Computed values

LiZrRhSn (space group F-43m), -1.5% biaxial strain in the (001) plane by GW (G0W0 from HSE06) -> computed smallest direct gap 2.233 eV
MgCd2HgS4 (space group Pm), +1.2% uniaxial strain along [001] by rSCAN -> computed smallest direct gap 1.464 eV
VTiSiC3 (space group P3m1) by HSE06 -> density of states within about 0.2 eV of the Fermi energy 0.257 states/eV per atom
Fe2PtPd (space group P4/mmm), +2.4% biaxial strain in the (001) plane by SevenNet-l3i5 (machine-learned potential) (remark: without LO-TO splitting) -> highest optical phonon frequency at Γ 201 cm-1
Fr2Na3Cl5 (space group C2/m) by PBEsol -> Voigt–Reuss–Hill shear modulus 8.75 GPa, isotropic Young's modulus in the Voigt–Reuss–Hill (VRH) scheme 22.73 GPa, highest zone-center phonon frequency of the computed cell 196.2 cm-1, VRH Poisson's ratio 0.299, polycrystalline longitudinal sound velocity 2.837 km/s, transverse elastic wave velocity in the polycrystal 1.519 km/s
Mo3HfCN3 (space group P4mm) by PBEsol -> formation energy -0.57 eV per atom
scandium(III) selenide (space group C2/m) by PBEsol (remark: doubtful) -> orientationally averaged electronic relative permittivity ε_r,∞ 10.53, mean long-wavelength refractive index 3.245
BaRaZrSnO6 (space group F-43m) by r²SCAN -> formation energy -3.01 eV per atom